Computed values

thermal ALD of Ir on Ir(211) from Ir(acac)(CO)2, then Si2H6, doses: 10 Pa for 2 s then 100 Pa for 10 s, with 5 s purges, acac: acetylacetonate
functional: a mean-field microkinetic model on rev-vdW-DF2 (worse than guessing on published processes)
remark: this model missed its lab check; every site acts as a step edge in the model; the precursor already loosens a ligand as it lands; the model has no sink for the precursor's carbon, so any that stays limits growth; no growth of Ir, with solid SiC favoured; that may be false, as this functional puts deposition too far uphill
net Ir growth per cycle (400 °C): 0.010 atoms/nm²